{"formula": "transition state of the gas-phase reaction Ru(cyclo[CHCHCHCHN])(EtCp) + Si(OH)3(Si(OH)3) → Ru(Si(OH)3)(EtCp) + Si(OH)3(cyclo[NCHCHCHCH])", "case": "singlet path; second reactant: a molecular model of an oxygen vacancy, which is an Si-Si bond; surface modeled: silica", "xc": "ωB97X-D3(BJ)", "remark": "another of the model's groups binds in the highest saddle, which may lie too low", "Ru-N distance (breaking bond) [Å]": 2.12, "Mayer bond order of the scissile ruthenium–nitrogen bond": 0.41, "breaking Si–Si bond length [Å]": 3.01, "Mayer BO (Si-Si, breaking)": 0.22, "Ru···Si separation in the nascent bond [Å]": 2.24, "forming-bond Ru-Si Mayer BO": 0.88}
{"formula": "the gas-phase protolysis Ru(Me-amd)2(CO)2 + N2H4 → Ru(Me-amd)(NH2NH)(CO)2 + HMe-amd", "case": "HMe-amd: N,N'-dimethylacetamidine, Me-amd: N,N'-dimethylacetamidinate", "xc": "ωB97X-D3(BJ)", "length of the reacting Ru–N bond in the first reactant [Å]": 2.09, "Mayer bond order (MBO) of the reactive Ru–N bond in the first reactant": 1.02, "Hirshfeld stockholder charge of the first reactant's ruthenium atom [e]": 0.42, "r(H-N) for the reacting bond of reactant 2 [Å]": 1.02, "Mayer bond order of the second reactant's reacting hydrogen–nitrogen bond": 0.99}